Computed values

DFT (PBEsol) run on CrPd9Ag2 (space group P4/mmm), Fe substituting for Cr, 1 in 4 (remark: not the ground state) finished: density of states N(E) averaged over approximately E_F ± 0.4 eV = 1.115 states/eV per atom, spin polarization around the Fermi energy = 14.26 %, largest local spin magnetic moment μ_spin = 3.380 μ_B
OFR2 run on BaMg2Si2 (space group I4/mmm), Al substituting for Mg, 1 in 10 finished: density of states N(E) averaged over approximately E_F ± 0.4 eV = 0.322 states/eV per atom